compound; space group; case; functional; remark; substitution energy [eV]
monoclinic GeNaO5Sb; C2/c; nitrogen replacing oxygen (NO) (site 2 of 3), on 1 of 20 sublattice sites; MACE-MPA-0 (machine-learned potential); -; 4.73
trigonal Co3GeMn2; P-3m1; antimony replacing germanium (SbGe), on 1 of 6 sublattice sites; DFT (r2SCAN); -; 0.53
VIr3; Pm-3m; Hf substituting for V, 1 in 8; optB88-vdW; doubtful: it includes the strain energy of another functional's geometry; -1.45
NbAu2; I4/mmm; Hf substituting for Nb, 1 in 9; r²SCAN+D3(BJ)-ATM; -; -1.01
TaWReS6; -; As substituting for S (next to 1 Re and 2 W) in a sheet, 1 in 30; TM; doubtful: it includes the strain energy of another functional's geometry; 2.00
MoSi2-type Au2Al; I4/mmm; As substituting for Al, 1 in 9; rev-vdW-DF2; doubtful: it includes the strain energy of another functional's geometry; 1.68
trigonal Ga8S3Se5; P3m1; germanium replacing gallium (GeGa) (site 2 of 8), on 1 of 24 sublattice sites; rVV10; -; 1.52
rhombohedral As2PtRb4; R-3m; tellurium replacing arsenic (TeAs), on 1 of 8 sublattice sites; DFT (r2SCAN); -; -1.40
WAl5; C2/c; Ta substituting for W, 1 in 6; hybrid DFT (HSE06); doubtful: it includes the strain energy of another functional's geometry; -0.58
Ru5Rh2Al7; P2/m; Si substituting for Al (site 3 of 4), 1 in 14; PET-OMAD-S (machine-learned potential); -; -0.46
monoclinic BaGaS4Sb; P2_1/m; zinc replacing gallium (ZnGa), on 1 of 4 sublattice sites; N12; doubtful: it includes the strain energy of another functional's geometry; 1.64
orthorhombic BN2Ti4; Cmcm; arsenic replacing nitrogen (AsN), on 1 of 12 sublattice sites; DFT (r2SCAN); -; 5.12